Computed values

(110)-oriented Ca1 Ir3 Ti2 surface [P4/mmm], film 8.6 angstroms in thickness by r2SCAN → mean distance to the nearest neighbour 2.633 Å, distance between the film's outermost nuclei 7.658 Å, shortest distance between two atoms 2.428 Å
Ba1 Sc1 Si1 [P4/nmm], lead dopant on a silicon site, substitution level 1/8 by PBEsol → substitution energy 0.23 eV
(100)-oriented Ca1 Cu2 O3 surface [Pmmn], film 8.1 angstroms in thickness by PBEsol+U → ionization energy 4.48 eV
S1 Sb4 Sc5 [I4/mmm] by v2-sregTM → density of states within about 0.2 eV of the Fermi level 0.276 states/eV per atom
Cl6 Co1 Li1 Rb2 [P-3m1] by HSE06 → lattice constant a 7.017 Å, lattice constant c 6.041 Å, density 2.898 g/cm³, mean distance to the nearest neighbour 2.524 Å, shortest distance between two atoms 2.264 Å
kullerudite (nickel diselenide), (001) surface plane, film 9.1 angstroms in thickness by LDA → work function 4.96 eV
Mo1 Ni1 P2 Sr1 [I-4m2] by r2SCAN (remark: without LO-TO splitting) → highest zone-center phonon 418 cm⁻¹
Ir3 Mo2 Rh3 [P-6m2], neutral nitrogen interstitial defect, 24 atoms per supercell, pure elements as reference by PET-OMAD-S (machine-learned potential) → formation energy 1.93 eV
Ca3 O12 Ru2 Zn5 [R32] by PBEsol (remark: doubtful: the cell and its end members may not have kept one structure) → energy of mixing from Ca4RuO6 and Zn4RuO6 in the R-3c structure 9.091 meV/atom
(100)-oriented Mo1 Pt4 Rh4 surface [I4/mmm], film 8.2 angstroms in thickness by HSE06 → work function 5.21 eV
Ni6 Sc2 Si1, (0001)-oriented film, approximately 11 Å thick, indexed in the unit cell of the ordered structure by PBEsol+DMFT → largest lasting moment of a d shell in the paramagnet 0.044 μB, largest instantaneous moment of a d shell 0.996 μB, mass enhancement of the quasiparticles 1.261
Ag2 Ba2 S2 Se1 [C2/m] by HSE06 → calculated smallest direct gap 2.036 eV